Simulation summary

* Ag1 Au1 In4 Sc6 [I4/mmm, tetragonal]: DFT-PBEsol (remark: without LO-TO splitting) highest phonon wavenumber at q = 0 (without LO–TO splitting) 245 1/cm
* Pb1 V5 [Cmmm, orthorhombic]: DFT-PBEsol (remark: without LO-TO splitting) highest phonon wavenumber at q = 0 (without LO–TO splitting) 321 1/cm
* Li2SrCaBi2 [P-3m1]: DFT-PBEsol (remark: without LO-TO splitting) highest phonon wavenumber at q = 0 (without LO–TO splitting) 364 1/cm
* Ni1 Pd1 Sn4 [P4/mmm, tetragonal], at p = 4 GPa: DFT-r2SCAN (remark: without LO-TO splitting) highest phonon wavenumber at q = 0 (without LO–TO splitting) 189 1/cm
* La1 Mg1 Pt2 Zn2 [P$\bar{3}$m1, trigonal]: DFT-HSE06 (remark: without LO-TO splitting) highest phonon wavenumber at q = 0 (without LO–TO splitting) 246 1/cm
* C2 Ge1 Si2 Sn1 [I$\bar{4}$m2, tetragonal]: DFT-PBEsol (remark: without LO-TO splitting) highest phonon wavenumber at q = 0 (without LO–TO splitting) 607 1/cm
* Cu1 Hf1 Nb1 [P4/nmm, tetragonal]: DFT-PBEsol (remark: without LO-TO splitting) highest phonon wavenumber at q = 0 (without LO–TO splitting) 223 1/cm
* Cd1 Se4 Sn3 [P4/mmm, tetragonal], +1.5% [100]/[001] shear strain: DFT-PBEsol (remark: without LO-TO splitting) highest phonon wavenumber at q = 0 (without LO–TO splitting) 147 1/cm
* F8 Si1 Sr2 [C2/m, monoclinic], uniaxial [001] strain of +3%: SevenNet-l3i5 (machine-learned potential) (remark: without LO-TO splitting) highest phonon wavenumber at q = 0 (without LO–TO splitting) 782 1/cm
* Be2 S1 Se1 [I$\bar{4}$2d, tetragonal]: DFT-PBEsol (remark: without LO-TO splitting) highest phonon wavenumber at q = 0 (without LO–TO splitting) 636 1/cm
* Ca1 Cl1 I1 [C2/m, monoclinic], uniaxial [001] strain of -3%: rVV10 (remark: without LO-TO splitting) highest phonon wavenumber at q = 0 (without LO–TO splitting) 243 1/cm
* Ni3Sn-type Ni$_3$In, +4.5% (11$\bar{2}$0) biaxial strain, out-of-plane dimension fixed: DFT-PBEsol (remark: without LO-TO splitting) highest phonon wavenumber at q = 0 (without LO–TO splitting) 232 1/cm
* Pb3 S2 Se1 [P$\bar{3}$m1, trigonal]: DFT-r2SCAN (remark: without LO-TO splitting) highest phonon wavenumber at q = 0 (without LO–TO splitting) 231 1/cm
* In1 N1 Ti2 [R$\bar{3}$m, rhombohedral], using the Hf$_2$InN cell parameters: DFT-PBEsol (remark: without LO-TO splitting) highest phonon wavenumber at q = 0 (without LO–TO splitting) 536 1/cm
* La1 Li1 S1 Te1 [R$\bar{3}$m, rhombohedral], (10$\bar{1}$0)-plane biaxial strain: +1.5%: HSE12s (remark: without LO-TO splitting) highest phonon wavenumber at q = 0 (without LO–TO splitting) 306 1/cm
* LiLa2CuO2S2 [P-4m2]: DFT-r2SCAN (remark: without LO-TO splitting) highest phonon wavenumber at q = 0 (without LO–TO splitting) 486 1/cm